Computed values

[SevenNet-l3i5 (machine-learned potential)] Ba2Ag6As5 (space group I4/mmm): energy of formation = -0.39 eV/atom
[r2SCAN] MoUC2 (space group Pnma): energy of formation = -0.42 eV/atom
[PBEsol] Sn2ZnTm (space group P4/nmm): energy of formation = -0.46 eV/atom
[MACE-MPA-0 (machine-learned potential)] CuIrBa2O6 (space group I4/m): energy of formation = -1.67 eV/atom
[PET-OMat-S (machine-learned potential)] Al3CuMg3Ge2 (space group P-62m): energy of formation = -0.17 eV/atom
[PET-OMat-S+D3(BJ) (machine-learned potential)] Cd5S2Te3 (space group Imm2): energy of formation = -0.46 eV/atom
[HSE06] Zn12Si5GeO24 (space group P1) (remark: doubtful: it includes the strain energy of another functional's geometry): energy of formation = -2.09 eV/atom
[PBEsol] Cd4HgTe5 (space group I-4m2): energy of formation = -0.33 eV/atom
[HSE06] CuY2Mg2 (space group Ibam) (remark: doubtful: it includes the strain energy of another functional's geometry): energy of formation = -0.12 eV/atom
[r2SCAN+D3(BJ)] magnesium nitride (Mg3N2) (space group Ia-3): energy of formation = -0.98 eV/atom; vs measured: formation enthalpy = -110.7 kcal/mol (from heat of explosion of lead azide-metal powder mixtures, explosion calorimetry)
[PBEsol] Al3InAs2Sb2 (space group Cm): energy of formation = -0.19 eV/atom
[r2SCAN] Bi3GaAl2Cs3H3 (space group R3): energy of formation = -0.37 eV/atom